First-principles data

With ωB97X-D3(BJ), we obtain for the reactant complex of the gas-phase protolysis Ru(EtCp)(dmpd) + HCOOH → Ru(HCOO)(dmpd) + EtCpH (singlet; EtCpH: 1-ethylcyclopentadiene, dmpd: 2,4-dimethylpentadienyl) a H-C bond distance (bond that forms during the reaction) of 3.54 Å and a H–C Mayer BO (bond made in the reaction) of 0.00. Calculations on the transition state for the gas-phase protolysis reaction Si(CH$_{3}$)$_{4}$ + PH$_{3}$ → CH$_{3}$Si(CH$_{3}$)$_{2}$PH$_{2}$ + CH$_{4}$ (S = 0 pathway) with ωB97X-D3(BJ) yield an incipient H–C bond distance of 1.29 Å and a BO_Mayer(H–C) of the forming bond of 0.46. With ωB97X-D3(BJ), we obtain for the transition state of the gas-phase silylation MoH2(EtCp)2 + SiH4 → MoH2(EtCp)(SiH3) + EtCpH (triplet path; EtCpH: 1-ethylcyclopentadiene) an incipient H–C bond distance of 1.61 Å and a BO_Mayer(H–C) of the forming bond of 0.32. With ωB97X-D3(BJ), we obtain for the transition state of the gas-phase protolysis Ru(CH3)Cp(CO)2 + CH3OH → Ru(CH3O)Cp(CO)2 + CH4 (singlet path, step 1 of 2) a H-C bond distance (bond that forms during the reaction) of 1.44 Å and a H–C Mayer BO (bond made in the reaction) of 0.41.